Calculated properties

We ran DFT (LDA) on orthorhombic CsVTe$_3$ [C222$_1$, no. 20] and found that its calculated electronic band gap is 0.00 eV.

When tetragonal LaHf$_2$Ga$_2$ [I4/mmm, no. 139] is calculated with r2SCAN+rVV10, the density of electronic states g(E) within roughly 0.2 eV on either side of the Fermi level is 1.092 states/eV per atom.

We ran DFT-PBEsol on orthorhombic CsZnI$_3$ [Cmc2$_1$, no. 36] and found that its electron effective mass m* is 0.31 m0.

When KB2AsO6 [R-3] is calculated with DFT-HSE06, the calculated lowest direct bandgap is 5.976 eV.

We ran SevenNet-l3i5 (machine-learned potential) on rhombohedral Si$_5$CGe$_4$ [R3m, no. 160] (-2% uniaxial strain parallel to [0001]) (remark: without LO-TO splitting) and found that its top zone-centre optical mode is 694 cm-1.

We ran PET-OMat-S (machine-learned potential) on WMo2Ni [I4/mmm] and found that its bulk modulus is 238 GPa.

When trigonal Li$_2$H$_6$PtO$_6$ [P$\bar{3}$, no. 147] ((0001) biaxial strain, ε = -1.5%) is calculated with HSE06+D3, the volume per atom is 7.1 Å3/atom.

When monoclinic SnPtTe$_4$ [P2/m, no. 10] is calculated with DFT-r2SCAN, the density of electronic states g(E) within roughly 0.2 eV on either side of the Fermi level is 0.415 states/eV per atom.

We ran SOGGA11 on tetragonal RhPdAs [P4/nmm, no. 129] and found that its lowest zone-center optical phonon frequency (negative if imaginary) is 45.06 cm-1.

When tetragonal tin(II) selenide [I4/m, no. 87] is calculated with DFT-PBEsol, the highest Γ-point phonon frequency of the simulation cell is 195.9 cm-1.

We ran rVV10 on triclinic PdO$_2$F$_2$ [P$\bar{1}$, no. 2] and found that its formation energy is -0.89 eV atom⁻¹.

We ran GLLB-SC on tetragonal B$_2$AsSb [P$\bar{4}$m2, no. 115] (-0.75% uniaxial strain parallel to [001]) and found that its calculated electronic band gap is 1.14 eV.

We ran SevenNet-l3i5 (machine-learned potential) on anti-CdI2-type dititanium oxide (+1% uniaxial strain parallel to [1$\bar{1}$00]) (remark: without LO-TO splitting) and found that its top zone-centre optical mode is 382 cm-1.

Experimentally, Pd2Al3 (P-3m1) at ambient pressure has a density of 6.132 g/cm³ (X-ray). Experimentally, Pd2Al3 (hexagonal, P-3m1) at ambient pressure has a = 4.216, c = 5.166 Å (X-ray diffraction). When δ-Pd$_2$Al$_3$ (at 1.5 gigapascals) is calculated with DFT-r2SCAN, the cell parameter a is 4.196 angstrom, the lattice parameter c is 5.159 angstrom, the calculated density is 6.202 g/cc, the mean nearest-neighbor separation is 2.526 angstrom, the shortest center-to-vertex distance in the Al coordination polyhedron is 2.519 angstrom and the distance from Al to its farthest first-shell neighbor is 3.035 angstrom.

When monoclinic Mg$_3$Zn$_2$O$_5$ [C2/m, no. 12] ((010) biaxial strain, ε = +1.5%) is calculated with MACE-MPA-0 (machine-learned potential), the volume per atom is 10.1 Å3/atom.

When orthorhombic Ta$_7$Mo [Cmmm, no. 65] is calculated with optPBE-vdW (remark: without LO-TO splitting), the top zone-centre optical mode is 190 cm-1.

We ran DFT-PBEsol on rhombohedral TiNbC [R3m, no. 160] and found that its elastic tensor component C$_{13}$ is 115.4 GPa, its elastic tensor component C$_{33}$ is 273.9 GPa, its elastic tensor component C$_{44}$ is 10.88 GPa, its polarization-averaged intraband plasma energy is 4.445 eV, its ab-plane unscreened plasma frequency is 4.273 eV and its free-carrier plasma energy in the c direction is 4.768 eV.

When NbRh [Cmmm] is calculated with DFT-HSE06, the density of electronic states g(E) within roughly 0.2 eV on either side of the Fermi level is 0.677 states/eV per atom and the average v$_F$ is 4.427 10⁵ m/s.

When cubic Gd$_3$ScO [Pm$\bar{3}$m, no. 221] is calculated with AM05+U (remark: not the ground state; without LO-TO splitting), the top zone-centre optical mode is 317 cm-1.

We ran evGW0@r2SCAN on orthorhombic In$_4$GaP$_4$Sb [Imm2, no. 44] (at 1.5 gigapascals) and found that its calculated electronic band gap is 0.97 eV.

When hexagonal MgCd$_2$Se$_3$ [P6$_3$mc, no. 186] is calculated with ωB97X, the calculated electronic band gap is 6.25 eV.

We ran HSE03+SOC on monoclinic MoW$_3$ [P2/m, no. 10] and found that its calculated electronic band gap is 0.00 eV.

When Li3LaSb2 [P-3m1] is calculated with r2SCANh, the calculated lowest direct bandgap is 1.337 eV.

When Ca6AlPbO2 [Fm-3m] is calculated with DFT (LDA), the speed of sound (shear waves, polycrystal) is 3.072 km s⁻¹ and the Debye temperature derived from elastic moduli is 365.2 K.